{"compound": "alpha-AlF₃ (011̄2) slab with one surplus AlF₃ formula unit on the surface", "system": "added Al atom (originally bonded to 5 F) carrying 1 N2H4, cell area 1.92 nm²", "method": "r²SCAN+rVV10", "remark": "a state may be metastable", "net Bader charge on the Al atom [e]": 2.62, "overall QTAIM (Bader) charge of the ligands [e]": 0.06, "displacement of the Al atom toward the vacuum [Å]": 0.07, "shortest bond distance from the Al atom to the surface [Å]": 1.76, "remaining back-bond count of the Al atom to the surface": 3}